Q: What does LDA give for h-boron nitride (P6₃/mmc, No. 194) (+1.5% equibiaxial strain in (0001))?
A: The elastic strain energy is 12.44 meV per atom and the mean biaxial stress (tension positive) is 16.21 GPa.